At the GGA-PBE level, the (111) surface of Cu3Pt (space group Pm-3m) (4.3 Å film) (remark: doubtful) shows a DOS within ~0.2 eV of EF of 0.461 states/eV per atom.
At the GGA-PBE level, Cd substituting for Na in NaAu2 (space group Fd-3m) (1 in 8) shows a lattice constant a of 7.925 Å, an average distance from the impurity site to the 16 nearest atoms of 3.315 Å and an atomic volume change ΔΩ/Ω0 of -0.591 %.
At the GGA-PBEsol level, Cd2PI (space group R3m) shows a G_VRH of 8.56 GPa, an E_VRH of 23.28 GPa, an elastic constant C11 of 67.74 GPa, an elastic constant C12 of 37.02 GPa, an elastic constant C13 of 10.02 GPa and an elastic constant C33 of 31.19 GPa.
According to rev-vdW-DF2, Ti2Se2STe (space group P3m1) has a calculated E_gap of 0.00 eV.
At the HSE06@PBE level, the (001) surface of rutile MgF2 (space group P42/mnm) (7.7 Å film) shows a conduction band minimum below the vacuum level of 1.59 eV.
At the GGA-PBEsol level, ZrBaO3 (space group Imma, no. 74) shows a density ρ of 6.240 g/cm^3, an avg. NN distance rNN of 2.265 Å, a lattice constant a of 5.926 Å, a b-axis length of 8.381 Å, a unit-cell edge length c of 5.926 Å and a mean Ba–neighbor distance (5 nearest neighbors) of 2.952 Å. When ZrBaO3 (cubic, Pm-3m) is measured, the density is 6.26 g/cm³ (theoretical density).
At the GGA-PBEsol level, ordered In0.25Al0.75As (010) (space group Cm, no. 8) (10.2 Å thin film) shows a calculated lowest direct band-gap energy E_dir of 1.590 eV.
At the SCAN level, Mg2AsCl (space group R3m) shows a calculated lowest direct band-gap energy E_dir of 0.312 eV.